First-principles data

- Ir(001) on B-ended VB2(0001) (aluminium diboride structure): r2SCAN+rVV10 interface separation energy 5.31 J/m2, W$_{adh}$ (upper limit 2 × metal surface energy) 5.31 J/m2, θ$_c$ 60 deg, separation between the metal and substrate slabs 1.90 Å
- P63/mmc NiSb(10-11) on P4/mmm TiAl(110): r2SCAN+rVV10 work of separation per unit area 3.20 J/m2, minimum interfacial distance 2.43 Å, work function of NiSb minus that of TiAl 0.26 eV
- P42/nmc Zn3P2(101) on P-3m1 La2O3(0001): r2SCAN+rVV10 work of separation per unit area 1.28 J/m2, minimum interfacial distance 2.00 Å, interface dipole barrier 1.42 eV
- amorphous TiZnO$_3$/GaN: r2SCAN meta-GGA (remark: a learned potential made the glass) ρ (insulator) 4.268 g/cm^3, optical dielectric constant of the insulator 4.369